| compound | symmetry | system | method | remark | result |
|---|---|---|---|---|---|
| tetragonal SrAl4 | I4/mmm | - | DFT-PBE | without LO-TO splitting | highest zone-center phonon 363 cm⁻¹ |
| Hf2PtS5Se | - | sheet, +2% uniaxial strain in its plane, at right angles to a shortest lattice vector, other dimensions held | DFT-PBE | doubtful | ionization energy 5.94 eV |